* a-InGaZnO4 at a low density of 5.53 g/cm³, O atom (bonded to 2 In and 1 Zn; 3.53 Å from the defect) at an O vacancy (charge +2; the missing O was bonded to 2 In and 2 Ga; nearest metals In at 2.3 Å, Ga at 2.5 Å, In at 2.6 Å, Ga at 3.0 Å and Ga at 3.3 Å): r2SCAN (remark: such values missed their lab check; a learned potential made the glass) quadrupole coupling C_Q of ¹⁷O 5.44 MHz, field-gradient asymmetry η 0.26